Simulation summary

r²SCAN gives Zn₄Si₃GeN₈ (space group P1, no. 1) (6 GPa) a longest Si–X distance (X = first-shell neighbor) of 1.746 Å and a volume change of -2.699 %.